K impurity at the Σ7 (321)[-111] symmetric tilt grain boundary of face-centered cubic Au, Au substitutional site, 1.4 Å off the boundary plane, 1 solute/0.95 nm² by DFT (r2SCAN) (remark: this method missed its lab check) => dopant or impurity segregation energy, bulk Au substitutional site as zero (negative if trapped) -0.93 eV